Crystal; Space group; Theory; Compression modulus [GPa]
Th2RbSe6; Immm; r2SCAN+rVV10; 44
PrPd2As2; I4/mmm; DFT (r2SCAN); 115
Ir2Mg2Ge; Immm; DFT (r2SCAN); 132
Al3Nb2Ti3; Immm; DFT (r2SCAN); 129
IrNiAgF6; P-31c; r2SCAN+U; 57
In2Zn2Sr3Ge4; P-3m1; DFT (r2SCAN); 50
Y8Ge3BiTe4; R-3m; r2SCAN+rVV10; 66
LaRh2Sn; P63/mmc; DFT (r2SCAN); 91
CaSr4Ba; C2/m; DFT (r2SCAN); 12
Ga3Ir4Mn; I4/mmm; DFT (r2SCAN); 241
La3N2Se; P-3m1; DFT (r2SCAN); 105
Ga3AgLa4; P4/mmm; DFT (r2SCAN); 55
AgMgVO4; Pnma; DFT (r2SCAN); 107
Pt5MgSi; P4/mmm; DFT (r2SCAN); 211
TaZrO4; P21/c; DFT (r2SCAN); 229
PtIrYSi2; P4/nmm; DFT (r2SCAN); 184
RhWNb6; I4/mmm; DFT (r2SCAN); 206
MgFeB4; Pbam; DFT (r2SCAN); 207
Mg2CuGeSe4; I-42m; r2SCAN+rVV10; 54
Ga3Ba6O; P21; DFT (r2SCAN); 16
GaCu4Mg; F-43m; DFT (r2SCAN); 118
cubic PbRbCl3; -; r2SCAN+rVV10; 26
Al2FeS4; I-42m; DFT (r2SCAN); 50
CaFe2As2; I4/mmm; DFT (r2SCAN); 62